First-principles data

* tantalum tungsten selenide TaWSe4 (Pmma, orthorhombic), Va(W)× center, 24 atoms per supercell: r2SCAN meta-GGA (remark: doubtful: the cells may differ in a second way, such as a distortion that only some of them made, so their differences needn't come from the stated change) density of states within about 0.4 eV of the Fermi level 0.358 states/eV per atom
* Ba-Mg-Ga compound Ba2MgGa7 (P-4m2, tetragonal): SCAN+rVV10 density of states within about 0.4 eV of the Fermi level 0.297 states/eV per atom